crystal; case; method; remark; greatest height of the film's O beyond its outermost cations [Å]
Pt(111)/Pca2_1-Hf0.5Zr0.5O2(111)/Pt(111) junction in short circuit; 6 cation planes thick, ordered alloy, fcc Pt strained to fit the film, abrupt single-domain model, polarization counted from cubic fluorite, with 1/2 O added and 1/2 H added for each outermost cation at its top interface, polarized away from the top interface, at the interface that the polarization points away from; r²SCAN+rVV10; "not checked against measurements; an electrode reconstructed"; 2.04